When ordered In0.5Ga0.5S [R3m] is calculated with HSE06 hybrid DFT, the magnetic moment per atom is 0.0 μB/atom. We ran r2SCAN+rVV10 on Hg2Mo3I7Br [P-1] and found that its magnetic moment per atom is 0.0 μB/atom. We ran r2SCAN+U on MoO(OH) [Pnma] and found that its magnetic moment per atom is 0.0 μB/atom. When NiAuZn [P4mm] is calculated with vdW-DF-cx, the magnetic moment per atom is 0.0 μB/atom.